C18H16N4S2 in P21/c / G0W0 with the Bethe-Salpeter equation (from r2SCAN) / lowest direct exciton energy (G0W0+BSE): 1.74 eV / computed exciton binding energy included in the optical gap: 0.50 eV / binding energy E_b of the lowest singlet exciton (G₀W₀ bands): 0.50 eV
Be2AlPN4 in Pnma / G0W0 with the Bethe-Salpeter equation (from r2SCAN) / lowest direct exciton energy (G0W0+BSE): 7.14 eV / computed exciton binding energy included in the optical gap: 0.43 eV
CaBe(CO3)2 in C2 / G0W0 with the Bethe-Salpeter equation (from r2SCAN) / lowest direct exciton energy (G0W0+BSE): 7.01 eV / computed exciton binding energy included in the optical gap: 2.13 eV
Na4Zr2Ge3O12 in R-3c / G0W0 with the Bethe-Salpeter equation (from r2SCAN) / lowest direct exciton energy (G0W0+BSE): 5.89 eV
LiScGeS4 in Pnma / G0W0 with the Bethe-Salpeter equation (from r2SCAN) / lowest direct exciton energy (G0W0+BSE): 2.75 eV / computed exciton binding energy included in the optical gap: 0.29 eV
C26H22O2N6S16 in P-1 / G0W0 with the Bethe-Salpeter equation (from r2SCAN) / lowest direct exciton energy (G0W0+BSE): 1.87 eV / computed exciton binding energy included in the optical gap: 0.63 eV / binding energy E_b of the lowest singlet exciton (G₀W₀ bands): 0.63 eV
ThNI in Pmmn / G0W0 with the Bethe-Salpeter equation (from r2SCAN) / lowest direct exciton energy (G0W0+BSE): 4.34 eV / computed exciton binding energy included in the optical gap: 0.46 eV
SrSiF6·2H2O in C2/m / G0W0 with the Bethe-Salpeter equation (from r2SCAN) / lowest direct exciton energy (G0W0+BSE): 9.08 eV / computed exciton binding energy included in the optical gap: 1.73 eV
C28H26O4N8S14 in P-1 / G0W0 with the Bethe-Salpeter equation (from r2SCAN) / lowest direct exciton energy (G0W0+BSE): 2.70 eV / computed exciton binding energy included in the optical gap: 0.85 eV / binding energy E_b of the lowest singlet exciton (G₀W₀ bands): 0.85 eV
LiInSe2 in R-3m / G0W0 with the Wannier-Mott model (from r2SCAN) / lowest direct exciton energy (G0W0+BSE): 2.21 eV
KBC2O6 in C2 / G0W0 with the Bethe-Salpeter equation (from r2SCAN) / lowest direct exciton energy (G0W0+BSE): 6.27 eV / computed exciton binding energy included in the optical gap: 3.77 eV
C12H8N4S2 in P21/c / G0W0 with the Bethe-Salpeter equation (from r2SCAN) / lowest direct exciton energy (G0W0+BSE): 1.52 eV / computed exciton binding energy included in the optical gap: 0.41 eV / binding energy E_b of the lowest singlet exciton (G₀W₀ bands): 0.41 eV
Ag2TeO3 in P2_1/c / G0W0 with the Bethe-Salpeter equation (from r2SCAN) / lowest direct exciton energy (G0W0+BSE): 3.17 eV / computed exciton binding energy included in the optical gap: 0.38 eV
C6O3N6 in P2_1 / G0W0 with the Bethe-Salpeter equation (from r2SCAN) / lowest direct exciton energy (G0W0+BSE): 4.07 eV / computed exciton binding energy included in the optical gap: 1.63 eV / binding energy E_b of the lowest singlet exciton (G₀W₀ bands): 1.63 eV
InGaS3 in Pnnm / G0W0 with the Wannier-Mott model (from r2SCAN) (remark: with the binding by the Wannier-Mott model) / lowest direct exciton energy (G0W0+BSE): 3.06 eV